Simulation summary

Q: What does r2SCAN+U give for NiBO3 (R-3c)?
A: The B–O nearest-neighbor distance is 1.37 angstrom and the Ni–O nearest-neighbor distance is 1.98 angstrom.

Q: What does r2SCAN+rVV10 give for (N2H6)(H2PO4)2 (P21/c, monoclinic)?
A: The hole effective mass along [010] is 10 m₀, the hole mass 16° off the bc-plane normal is 17 m₀ and the hole band mass in a direction inclined at 16° to [001] is 26 m₀.

Task: estimate the r²SCAN result for Mg7Zr (P-6m2, hexagonal).
Answer: wavelength of the reflectance dip 510 nm and reflectance at the dip minimum 63 %

Task: estimate the r²SCAN result for cadmium pyroniobate (Cd2Nb2O7) (Ima2, orthorhombic).
Answer: electron effective mass 0.39 m₀

Q: What does r2SCAN+U shifted to the HSE06 gap give for GdMoO4 (I41/amd, tetragonal)?
A: The n∞ is 2.10, the ion-clamped dielectric constant is 4.40, the real part of the complex refractive index at 589 nm is 2.18, the birefringence Δn at long wavelengths is 0.178, the Δn at 589 nm is 0.179 and the absorption threshold for vertical transitions at α = 1 μm⁻¹ is 2.84 eV.

Task: estimate the r²SCAN result for Co5CuGa6 (P2/m, monoclinic).
Answer: Fermi-level density of states 0.31 per eV per atom

Task: estimate the r²SCAN result for Ti6MnAl2 (P-62m).
Answer: 3d orbital population per Ti atom (occupied states) 2.9, centre of gravity of the occupied Ti 3d states with respect to the Fermi energy -1.26 eV, 3d orbital population per Mn atom (occupied states) 5.8, centre of gravity of the occupied Mn 3d states with respect to the Fermi energy -2.27 eV, 3p orbital population per Al atom (occupied states) 2.6 and centre of gravity of the occupied Al 3p states with respect to the Fermi energy -2.25 eV

Q: What does HSE06 give for K3Mg2PuCl9 (C2/m)?
A: The computed band gap Eg is 1.24 eV.

Task: estimate the r2SCAN+rVV10 result for C6H10N4O (P-1, triclinic).
Answer: mean net atomic charge of C from Bader analysis 0.67 e, mean net atomic charge of H from Bader analysis 0.24 e, mean net atomic charge of O from Bader analysis -1.29 e and mean net atomic charge of N from Bader analysis -1.29 e

Task: estimate the r²SCAN result for Y2NiAlSi (Imm2, orthorhombic).
Answer: resistivity × MFP, worst axis 32.7 ×10⁻¹⁶ Ω m² and charge-current spin polarization Pj 10 %

Q: What does r²SCAN give for Zr3GeN2 (P63/mmc, hexagonal)?
A: The 2p orbital population per N atom (occupied states) is 4.1 and the centre of gravity of the occupied N 2p states with respect to the Fermi energy is -5.32 eV.

Q: What does r²SCAN give for Nb2CoPd (P4/mmm, tetragonal)?
A: The magnitude of e²qQ/h at the Co site is 20.7 MHz, the highest pure quadrupole resonance frequency of cobalt is 4.44 MHz, the principal component of the electric field gradient at the palladium site is 0.22 ×10²¹ V/m², the EFG asymmetry (Pd) is 0.00, the magnitude of e²qQ/h at the Pd site is 3.46 MHz and the highest pure quadrupole resonance frequency of palladium is 1.04 MHz.

Q: What does r²SCAN give for Ba6IrPtAu2 (R3, rhombohedral)?
A: The electronic density of states N(EF) with SO coupling is 0.67 per eV per atom.

Q: What does r²SCAN give for AgAuZn3 (Pnma)?
A: The Au–Zn nearest-neighbor distance is 2.56 angstrom, the closest Zn–Zn contact distance is 2.60 angstrom and the Ag–Zn nearest-neighbor distance is 2.79 angstrom.

Task: estimate the r²SCAN result for La4Ni2Cu5 (P2/m).
Answer: average atomic basin volume of lanthanum from Bader analysis 23.1 Å³, average atomic basin volume of nickel from Bader analysis 18.1 Å³ and average atomic basin volume of copper from Bader analysis 20.7 Å³

Q: What does r2SCAN+U give for Tl2PbNi2O6 (C2/m, monoclinic)?
A: The average atomic basin volume of thallium from Bader analysis is 20.4 Å³, the average atomic basin volume of lead from Bader analysis is 13.9 Å³, the average atomic basin volume of nickel from Bader analysis is 9.0 Å³ and the average atomic basin volume of oxygen from Bader analysis is 12.8 Å³.